Al(C2H5)2Cp adsorbed on Al-terminated NiAl(100) by rev-vdW-DF2 (remark: an adsorbate's ring lies on the surface, and has nearly left its metal) → shortest aluminum-aluminum bond from adsorbate to surface 2.66 Å, shortest adsorbate-to-substrate C–Al bond distance 2.03 Å, d_max(Al-C) within the adsorbate 2.39 Å, largest C-C bond length inside the adsorbate 1.56 Å
2H-WSe2 (P63/mmc) with Cl on 6.25% of the Se sites (2.0×10²¹ cm⁻³), bulk layered crystal, periodic array of neutral dopants, at the undoped r2SCAN+rVV10 lattice, site symmetry 3m by r2SCAN+rVV10 (remark: not checked against measurements) → average distance from Cl to its nearest neighbors 2.532 Å, Cl displacement from the substitutional site 0.06 Å, mean undoped-host bond length at the substitution site 2.533 Å
gaseous WO2(NEt2)2, name: bis(diethylamido)dioxotungsten by G0W0@ωB97X-D3(BJ)//ωB97X-D3(BJ) (remark: not checked against measurements) → BE of occupied level 25 (levels counted from the highest, degeneracies grouped) 26.8 eV, BE of occupied level 26 (levels counted from the highest, degeneracies grouped) 27.3 eV, BE of occupied level 27 (levels counted from the highest, degeneracies grouped) 27.7 eV, BE of occupied level 28 (levels counted from the highest, degeneracies grouped) 27.9 eV
polar tetragonal (P4mm) PbZr0.5Ti0.5O3(001) slab between the (001) faces of two short-circuited gold electrodes, 16 cation planes thick, ending in (Zr,Ti)O2 below and PbO above, ordered alloy, fcc Au strained to fit the film, abrupt single-domain model, polarized toward the top interface, at the interface that the polarization points toward by r2SCAN+rVV10 (remark: not checked against measurements) → 2D density of Pb(film)···Au(electrode) close contacts 6.3 per nm², minimum distance between Pb in the film and Au in the electrode 2.77 Å, average Pb(film)–Au(electrode) contact distance 2.77 Å
NH2/NH-terminated a-Si3N4 (4.3 NH2 nm⁻², 4.3 NH nm⁻²), etch step (*N)2(*NH)Si(NH2) + HF(g) → (*N)(*NH)SiF(NH2) + *NH (HF breaking the Si-N back bond (to *N)), initial d(Si-N) = 1.71, 1.71, 1.81, 1.85 Å at the reacting Si, 1.85 Å bond broken, cell area 1.16 nm² by rev-vdW-DF2//r2SCAN+rVV10 (remark: r2SCAN+rVV10 missed its lab check on barriers; a higher saddle may lie on the way; its edge-sharing tetrahedra may be unusually reactive; one patch of a glass that a learned potential made; one site of one small amorphous model; the surface is metastable, as it has a lower form) → E_a (from the adsorbed state) 1.35 eV, transition state energy E_TS referenced to the free reactants 0.46 eV, E_a,rev 2.38 eV, overall energy barrier (largest rise from any state to a later one) 1.35 eV
cod adsorbed on Al/Cu-terminated η2-CuAl(001) (axes b < c < a), cod: 1,5-cyclooctadiene by optB88-vdW//rev-vdW-DF2 (remark: the same calculation in rev-vdW-DF2 missed its lab check) → binding energy to the surface (negative if bound) -1.53 eV, E_f (vs. CH4(g), H2(g)) 6.59 eV
BPSG with an atomic ratio B:P:Si = 3:2:14 (modeled as Si28B6P4O75), reaction Si-O + CH3OH → Si-OCH3 + H-O of one molecule with one Si-O bond, at one 1.63 Å bond picked for a low transition state, with the attacked Si bonded to 4 O, and the leaving O to 1 P and 1 Si at an angle of 151° to the bond, at the transition state by r2SCAN+rVV10 (remark: the glass is a bond-switching model) → Bader charge on the attacked Si atom 3.26 e, QTAIM charge of the leaving O atom -1.52 e, Bader charge on the O atom of the molecule -1.34 e, Bader effective charge of the H atom that undergoes transfer 0.68 e
pristine copper (111) substrate, C atom (bonded to 3 H and C; one of 6 alike) of intact adsorbed SiH2(NHtBu)2, areal coverage of 0.67 per square nanometer by r2SCAN ΔSCF on r2SCAN+rVV10 geometries (remark: not checked against measurements) → initial-state part of the C 1s shift (relative to C bonded to 3 H and C in gaseous SiH2(NHtBu)2, after adding the adsorbate-free surface's work function) 1.24 eV
Mo substituted on the Al site at the Al3Sc (L1₂) Σ3 (112)[1-10] symmetric tilt boundary, solute coverage 1.22 atoms/nm² by LAK + Landauer transport (remark: the same calculation in r2SCAN missed its lab check on pure metals' clean boundaries; may not be converged) → impurity-induced excess boundary resistance (resistance × area) 0.050 fΩ m², specific resistance 1.83 fΩ m², mean electron reflection probability 50.6 %, conductance per area from the Landauer formula 0.2768 ×10¹⁵ S/m²
Zn4SeS3 (space group P-43m), cobalt substitutional on zinc, ordered phase of the alloy by HSE06 (remark: less sure for a partly filled d or f shell; the host's gap may be too narrow; this method missed its lab check) → charge-state transition level (-/0) referenced to the VBM 2.82 eV, charge-state transition level (-/0) under the CBM 0.22 eV
bcc Mo Σ5 (310)[001] symmetrical tilt grain boundary with Au impurity, area per solute atom of 0.78 nm² by RPBE (remark: the same calculation in r2SCAN missed its lab check) → energy change on moving the solute from a substitutional site in bulk Mo to the most stable segregation site -0.87 eV
MoP (space group P-6m2), vacancy-assisted germanium migration, substitutional on the Mo site, paired with V_Mo by RPBE on r2SCAN geometries (remark: not checked against measurements; a structure wasn't relaxed in its final electronic state) → impurity–vacancy binding energy (positive if attractive) 0.30 eV